DFT results

| formula | symmetry | functional | result |
|---|---|---|---|
| C₃₀H₂₄CoN₈O₁₀ | P1̄ | r2SCAN+rVV10 | electrons per atom (filled shells, Co 3d) 7.2; band centre from the valence band top (filled shells, Co 3d) -3.28 eV; electrons per atom (filled shells, C 2p) 2.4; band centre from the valence band top (filled shells, C 2p) -6.36 eV; electrons per atom (filled shells, O 2p) 4.7; band centre from the valence band top (filled shells, O 2p) -5.30 eV |
| Cs₆CdO₄ | P6₃mc | r2SCAN+rVV10 | electrons per atom (filled shells, Cs 5p) 5.9; band centre from the valence band top (filled shells, Cs 5p) -8.50 eV; electrons per atom (filled shells, Cd 4d) 10; band centre from the valence band top (filled shells, Cd 4d) -6.50 eV; electrons per atom (filled shells, O 2p) 5.4; band centre from the valence band top (filled shells, O 2p) -0.53 eV |
| LaCo3Si2 | Imma | r²SCAN | electrons per atom (filled shells, Si 3p) 2.9; band centre from the Fermi level (filled shells, Si 3p) -3.96 eV |
| Sc₄Pd₃Sn | R3̄m | r²SCAN | electrons per atom (filled shells, Sc 3d) 1.8; band centre from the Fermi level (filled shells, Sc 3d) -2.32 eV; electrons per atom (filled shells, Pd 4d) 9.3; band centre from the Fermi level (filled shells, Pd 4d) -3.63 eV; electrons per atom (filled shells, Sn 5s) 1.4; band centre from the Fermi level (filled shells, Sn 5s) -8.08 eV |
| TiPtAu | P4/nmm | r²SCAN | electrons per atom (filled shells, Ti 3d) 2.8; band centre from the Fermi level (filled shells, Ti 3d) -2.56 eV; electrons per atom (filled shells, Pt 5d) 8.9; band centre from the Fermi level (filled shells, Pt 5d) -3.68 eV; electrons per atom (filled shells, Au 5d) 9.6; band centre from the Fermi level (filled shells, Au 5d) -5.04 eV |
| Cs3Cu2CdBr9 | P-3m1 | r2SCAN+U+rVV10 | electrons per atom (filled shells, Cs 5p) 6.0; band centre from the Fermi level (filled shells, Cs 5p) -6.72 eV; electrons per atom (filled shells, Cu 3d) 9.6; band centre from the Fermi level (filled shells, Cu 3d) -2.84 eV; electrons per atom (filled shells, Cd 4d) 10; band centre from the Fermi level (filled shells, Cd 4d) -7.89 eV |
| C10H18I2O4Sn | C2/c | r2SCAN+rVV10 | electrons per atom (filled shells, C 2p) 2.9; band centre from the valence band top (filled shells, C 2p) -5.08 eV; electrons per atom (filled shells, O 2p) 4.4; band centre from the valence band top (filled shells, O 2p) -4.76 eV; electrons per atom (filled shells, I 5p) 5.4; band centre from the valence band top (filled shells, I 5p) -0.66 eV |
| Fe5Co6Zn | Immm | r²SCAN | electrons per atom (filled shells, Fe 3d) 6.7; band centre from the Fermi level (filled shells, Fe 3d) -3.17 eV; electrons per atom (filled shells, Co 3d) 7.8; band centre from the Fermi level (filled shells, Co 3d) -2.43 eV; electrons per atom (filled shells, Zn 3d) 10; band centre from the Fermi level (filled shells, Zn 3d) -7.29 eV |
| C₆H₁₈CaN₂O₇ | C2/c | r2SCAN+rVV10 | electrons per atom (filled shells, C 2p) 2.6; band centre from the valence band top (filled shells, C 2p) -4.48 eV; electrons per atom (filled shells, O 2p) 4.9; band centre from the valence band top (filled shells, O 2p) -3.16 eV; electrons per atom (filled shells, N 2p) 4.1; band centre from the valence band top (filled shells, N 2p) -3.71 eV |
| Tl₂AgAlCl₆ | P3̄m1 | r2SCAN+rVV10 | electrons per atom (filled shells, Tl 6s) 2.0; band centre from the valence band top (filled shells, Tl 6s) -3.55 eV; electrons per atom (filled shells, Tl 6p) 0.7; electrons per atom (filled shells, Ag 4d) 9.9; band centre from the valence band top (filled shells, Ag 4d) -1.71 eV; electrons per atom (filled shells, Al 3p) 1.6 |
| Cs₃NbF₈ | P6₃mc | r²SCAN | electrons per atom (filled shells, Cs 5p) 5.9; band centre from the valence band top (filled shells, Cs 5p) -5.52 eV; electrons per atom (filled shells, Nb 4d) 2.1; band centre from the valence band top (filled shells, Nb 4d) -4.98 eV; electrons per atom (filled shells, F 2p) 5.6; band centre from the valence band top (filled shells, F 2p) -2.96 eV |
| BaCa₃Pt | I4mm | r2SCAN+rVV10 | electrons per atom (filled shells, Ba 5p) 6.0; band centre from the Fermi level (filled shells, Ba 5p) -14.21 eV; electrons per atom (filled shells, Pt 5d) 9.5; band centre from the Fermi level (filled shells, Pt 5d) -3.20 eV |
| Tl₂ZnCl₄ | P2₁/m | r2SCAN+rVV10 | electrons per atom (filled shells, Tl 6s) 2.0; band centre from the valence band top (filled shells, Tl 6s) -2.89 eV; electrons per atom (filled shells, Tl 6p) 0.7; electrons per atom (filled shells, Zn 3d) 10; band centre from the valence band top (filled shells, Zn 3d) -5.36 eV; electrons per atom (filled shells, Cl 3p) 5.5 |
| C₃HO₆Tb | Pnma | r2SCAN+rVV10 | electrons per atom (filled shells, O 2p) 4.7; band centre from the valence band top (filled shells, O 2p) -3.45 eV |
| La₂Cu₂Zn₃ | C2/m | r²SCAN | electrons per atom (filled shells, La 5d) 2.7; band centre from the Fermi level (filled shells, La 5d) -1.84 eV; electrons per atom (filled shells, La 4f) 0.2; band centre from the Fermi level (filled shells, La 4f) -1.48 eV; electrons per atom (filled shells, Cu 3d) 9.7; band centre from the Fermi level (filled shells, Cu 3d) -3.29 eV |
| BaAl₂TeO₆ | C2/c | r²SCAN | electrons per atom (filled shells, Ba 5p) 5.9; band centre from the valence band top (filled shells, Ba 5p) -10.39 eV; electrons per atom (filled shells, Al 3p) 0.7; band centre from the valence band top (filled shells, Al 3p) -3.74 eV; electrons per atom (filled shells, Te 5s) 1.4; band centre from the valence band top (filled shells, Te 5s) -8.23 eV |
| β-NdIr₂Si₂ | - | r²SCAN | electrons per atom (filled shells, Nd 5d) 2.3; band centre from the Fermi level (filled shells, Nd 5d) -2.92 eV; electrons per atom (filled shells, Ir 5d) 8.1; band centre from the Fermi level (filled shells, Ir 5d) -3.37 eV; electrons per atom (filled shells, Si 3p) 2.7; band centre from the Fermi level (filled shells, Si 3p) -4.12 eV |
| ScSiSe₃ | R3̄ | r2SCAN+rVV10 | electrons per atom (filled shells, Sc 3d) 1.6; electrons per atom (filled shells, Si 3p) 2.4; electrons per atom (filled shells, Se 4p) 4.6; band centre from the valence band top (filled shells, Se 4p) -2.08 eV |
| Ag₂CuMnO₄ | P2/m | r2SCAN+U | electrons per atom (filled shells, Ag 4d) 9.7; band centre from the valence band top (filled shells, Ag 4d) -4.19 eV; electrons per atom (filled shells, Cu 3d) 9.2; band centre from the valence band top (filled shells, Cu 3d) -4.26 eV; electrons per atom (filled shells, Mn 3d) 4.8; band centre from the valence band top (filled shells, Mn 3d) -5.23 eV |
| Ag3CoCl2F6 | P-1 | r2SCAN+U | electrons per atom (filled shells, Ag 4d) 9.6; band centre from the valence band top (filled shells, Ag 4d) -2.63 eV; electrons per atom (filled shells, Co 3d) 6.6; band centre from the valence band top (filled shells, Co 3d) -5.47 eV; electrons per atom (filled shells, Cl 3p) 5.4; band centre from the valence band top (filled shells, Cl 3p) -2.92 eV |
| Mg₃In₂Ga₂ | P1̄ | r²SCAN | electrons per atom (filled shells, In 5s) 1.4; band centre from the Fermi level (filled shells, In 5s) -5.38 eV; electrons per atom (filled shells, In 5p) 2.5; band centre from the Fermi level (filled shells, In 5p) -3.11 eV; electrons per atom (filled shells, Ga 4s) 1.4; band centre from the Fermi level (filled shells, Ga 4s) -5.83 eV |
| Na2HgO2 | I4/mmm | r²SCAN | electrons per atom (filled shells, Hg 5d) 9.6; band centre from the valence band top (filled shells, Hg 5d) -6.64 eV; electrons per atom (filled shells, O 2p) 5.2; band centre from the valence band top (filled shells, O 2p) -1.46 eV |
| Ca₃Ni₆Ge₂ | Im3̄m | r²SCAN | electrons per atom (filled shells, Ni 3d) 9.0; band centre from the Fermi level (filled shells, Ni 3d) -1.76 eV; electrons per atom (filled shells, Ge 4s) 1.6; band centre from the Fermi level (filled shells, Ge 4s) -9.42 eV; electrons per atom (filled shells, Ge 4p) 3.4; band centre from the Fermi level (filled shells, Ge 4p) -3.74 eV |
| Au₂MnGe | Pmma | r²SCAN | electrons per atom (filled shells, Ge 4p) 3.0; band centre from the Fermi level (filled shells, Ge 4p) -3.64 eV |